Computed values

A neutral V<sub>Cd</sub> center (site 4 of 6) in Cd<sub>6</sub>SSe<sub>5</sub> (space group Cm) (supercell of 24 atoms) was studied in r2SCAN (remark: doubtful: the moment doesn't fit the electron count, so bands are partly filled on this k-mesh), where its net μ<sub>spin</sub> per cell equals 1.489 μ_B and its maximum local spin moment equals 0.242 μ_B.
Tl substituting for Pb in a sheet of PbI2 (1 in 12) was studied in LDA, where its net μ<sub>spin</sub> per cell equals 1 μ_B and its maximum local spin moment equals 0.165 μ_B.
Within PBEsol+U, a neutral Cu<sub>i</sub> center in bixbyite Mn<sub>2</sub>O<sub>3</sub> (space group Ia-3) (supercell of 40 atoms) is found to have a net μ<sub>spin</sub> per cell of 65 μ_B and a maximum local spin moment of 4.017 μ_B.
Within PBE+D3, a Li<sub>Cd</sub> center in ordered Cd<sub>0.5</sub>Zn<sub>0.5</sub>Te (space group P3m1) (-0.5% equibiaxial strain parallel to (0001), Li doping level 11.1%) (remark: doubtful) is found to have a net μ<sub>spin</sub> per cell of 0.001 μ_B and a maximum local spin moment of 0.000 μ_B.